{"formula": "low-density amorphous structure of InGaZnO4 at 5.24 grams per cubic centimetre", "case": "Zn atom (bonded to 4 O; 3.17 Å from the defect) at an O vacancy holding one H (charge -1; as H on metal; the missing O was bonded to 1 In, 1 Ga and 1 Zn; nearest metals In at 1.5 Å, Ga at 1.7 Å, Zn at 1.9 Å, Zn at 3.4 Å and Zn at 3.4 Å)", "xc": "LAK on r²SCAN geometries", "remark": "such values missed their lab check; a learned potential made the glass; metals trap two of the electrons, and in HSE06 such forms are almost never as stable as charge +1", "QCC C_Q for Zn-67 [MHz]": -12.8}